Calculated properties

[r2SCAN+rVV10] RbAgCuBr₆ (Cm, no. 8): electron effective mass = 1.20 m_0
[r²SCAN] Sr₃Os₂O₁₀ (C2/m, no. 12): electron effective mass = 3.80 m_0
[r2SCAN+rVV10] YUS4 (C2/m): electron effective mass = 12.00 m_0
[r²SCAN] K₂Ag₂NpS₄ (C2/m, no. 12): electron effective mass = 8.50 m_0
[r²SCAN] Na₂SnIr₂S₆ (C2/m, no. 12): electron effective mass = 2.50 m_0
[r2SCAN+rVV10] LaBi₃O₄Br₄ (Amm2, no. 38): electron effective mass = 0.33 m_0
[r²SCAN] ordered FeSe₀.₅S₁.₅ (Pm, no. 6): electron effective mass = 1.90 m_0
[r2SCAN+U+rVV10] RbTl₂VCl₅ (Immm, no. 71): electron effective mass = 1.90 m_0
[r2SCAN+rVV10] Rb₂Sc₂ZrS₆ (C2/m, no. 12): electron effective mass = 0.81 m_0
[r2SCAN+U] Li3MnSbO6 (C2): electron effective mass = 4.90 m_0
[r2SCAN+rVV10] SrCaPb₂Cl₈ (P2/m, no. 10): electron effective mass = 0.74 m_0
[r²SCAN] La₃NbO₄S₃ (Pna2₁, no. 33): electron effective mass = 16.00 m_0
[r²SCAN] Ga₂Ge₂O₇ (P2₁/c, no. 14): electron effective mass = 0.32 m_0
[r2SCAN+rVV10] Ba₃Sn₂Sb₄ (C2/c, no. 15): electron effective mass = 0.50 m_0
[r²SCAN] Li₂Zn(CO₃)₂ (R-3, no. 148): electron effective mass = 0.84 m_0
[r2SCAN+rVV10] CsAuI₂ (C2/m, no. 12): electron effective mass = 0.62 m_0
[r2SCAN+U] iron(II,III) oxide (Imma, no. 74): electron effective mass = 2.20 m_0
[r2SCAN+U+rVV10] CsCoSbCl₆ (P312, no. 149): electron effective mass = 29.00 m_0
[r2SCAN+rVV10] C₁₉H₁₆O₃ (P-1, no. 2): electron effective mass = 7.60 m_0
[r2SCAN+rVV10] Y₄MgSe₇ (Cm, no. 8): electron effective mass = 0.60 m_0
[r²SCAN] NaY₃F₁₀ (Fm-3m, no. 225): electron effective mass = 0.81 m_0
[r2SCAN+rVV10] CsICl6 (C2/c): electron effective mass = 2.80 m_0
[r²SCAN] Fr₃NpF₆ (C2/m, no. 12): electron effective mass = 0.42 m_0
[r2SCAN+rVV10] Cs₃RbNp₂Te₆ (C2/m, no. 12): electron effective mass = 46.00 m_0
[r2SCAN+U] RbK₂CrO₄ (Fmm2, no. 42): electron effective mass = 6.20 m_0
[r2SCAN+U] TlMg₄Mn₆O₁₅ (R32, no. 155): electron effective mass = 2.60 m_0
[r²SCAN] double perovskite Sr₂CaOsO₆: electron effective mass = 5.60 m_0
[r2SCAN+rVV10] BaThAs₂ (R-3m, no. 166): electron effective mass = 0.28 m_0
[r2SCAN+rVV10] RbFeZrSe₃ (P2₁/m, no. 11): electron effective mass = 0.94 m_0
[r2SCAN+rVV10] C16H10F4O2S2 (C2/c): electron effective mass = 10.00 m_0
[r²SCAN] InHfF₆ (Fm-3m, no. 225): electron effective mass = 3.40 m_0
[r²SCAN] AgCuF₃ (C2/m, no. 12): electron effective mass = 8.20 m_0